Calculations on Ti2WRh9 in R3m with r²SCAN yield a total magnetic moment per atom of 0.00 μ_B/atom.